Calculated properties

Q: What does DFT (r2SCAN) give for Co3Pd in Pmm2 (remark: doubtful: it includes the strain energy of another functional's geometry)?
A: The ΔEf is 0.08 eV/atom.

Task: estimate the DFT-PBEsol result for KLaHfSnO6 in P4mm (+3.6% biaxial strain in the (001) plane, other dimensions held).
Answer: average nearest-neighbour interatomic distance 2.235 Å, shortest O–neighbor distance in the first coordination shell 2.034 Å and longest O bond length in the first coordination shell 2.130 Å